CaMg2P2 (P-3m1), (10-12) facet by r2SCAN → surface energy σ 0.88 J/m2
DyZrB4 (P6/mmm), (10-12) facet by r2SCAN → surface energy σ 2.41 J/m2
silicon monosulfide (Pnma), (210) facet by r2SCAN+D4 → surface energy σ 0.18 J/m2
KHg2 (Imma), (103) surface by r2SCAN → surface energy σ 0.30 J/m2
LiIn4P3Te2 (I-4m2), (001) facet by r2SCAN+rVV10 → surface energy σ 0.43 J/m2
CsBaBi (P4/nmm), (103) surface by r2SCAN → surface energy σ 0.24 J/m2
MgTe (P63/mmc), (10-11) surface by r2SCAN+rVV10 → surface energy σ 0.60 J/m2
Al6WO12 (P1), (110) facet by r2SCAN (remark: may be polar) → surface energy σ 1.57 J/m2
chlorotrifluoromethane (R3m), (02-21) facet by r2SCAN+rVV10 → surface energy σ 0.09 J/m2
KNaSb2Se4 (P2/c), (22-1) facet by r2SCAN+rVV10 → surface energy σ 0.32 J/m2
NbNOF6 (I2_13), (321) facet by r2SCAN+rVV10 → surface energy σ 0.22 J/m2
ZnGa2TiN4 (I-42m), (102) facet by r2SCAN → surface energy σ 1.91 J/m2
FeGa (P4/mmm), (110) facet by r2SCAN → surface energy σ 1.45 J/m2
Al2TeO6 (P4_2/mnm), (110) facet by r2SCAN → surface energy σ 1.58 J/m2
Ba3Al6Si2O16 (C2), (100) facet by PBEsol → surface energy σ 1.17 J/m2
Y2InSi2 (P4/mbm), (301) facet by r2SCAN → surface energy σ 1.08 J/m2
B25C6N25 (Pm), (10-2) facet by r2SCAN+rVV10 → surface energy σ 1.13 J/m2
MnNiAs (P4/nmm), (110) facet by r2SCAN → surface energy σ 1.14 J/m2
Sr2Ga2O5 (Pbca), (010) facet by r2SCAN → surface energy σ 1.23 J/m2
PdSeS (Cc), (110) facet by r2SCAN+rVV10 → surface energy σ 0.87 J/m2
Fe4CoGa2 (R-3m), (11-20) facet by r2SCAN → surface energy σ 1.89 J/m2
ScHf3B8 (P6/mmm), (30-31) facet by r2SCAN → surface energy σ 3.39 J/m2
MgSnSbAs (I212121), (013) surface by r2SCAN → surface energy σ 0.58 J/m2
Na3C6S (Immm), (001) facet by PBEsol → surface energy σ 0.26 J/m2